Computed values

Formula, Case, Method, Remark, Result
Si dangling bond (backed by two N and one O) with added O near the interface of Si4O5N2 on Si(001), "in the amorphous Si₄O₅N₂, 1.9 Å away from interface 1", HISS, "one site in one model; the site was built around H, so may be tight; a lower structure may be missing; the passivant also bonds to other atoms; not checked against measurements", "reaction energy ΔE for passivation with a reservoir of O₂ molecules (Fermi level in the middle of the silicon band gap, negative when exothermic) -3.52 eV; passivation reaction energy (negative if exothermic) from H2O, releasing H2 (Fermi level at mid-gap of Si) -0.77 eV"
a Si dangling bond (backed by three N) with added O near the interface of SiO2 on Si3N4, 2.0 Å into the amorphous Si3N4 from interface 1, HISS, "one site in one model; the site was built around H, so may be tight; a lower structure may be missing; the defect moves or rebonds away from this site; not checked against measurements", "energy change on passivation, atoms exchanged with O₂ molecules, Fermi level at midgap of amorphous Si₃N₄ (negative if exothermic) -4.03 eV; H₂O passivation energy with H₂ as by-product, negative when exothermic, Fermi level mid-gap in amorphous Si₃N₄ -1.27 eV"
"threefold-coordinated Si defect (bonded to three Si) to which O is added, near the interface of HfO₂ on (001)-oriented Si", "depth 0.6 Å in the Si, upper (001) face against HfO₂, interface 1", HSE06, "one site in one model; the site was built around H, so may be tight; a lower structure may be missing; the passivant also bonds to other atoms; not checked against measurements", "reaction energy ΔE for passivation with a reservoir of O₂ molecules (Fermi level in the middle of the silicon band gap, negative when exothermic) -3.28 eV; passivation reaction energy (negative if exothermic) from H2O, releasing H2 (Fermi level at mid-gap of Si) -0.67 eV"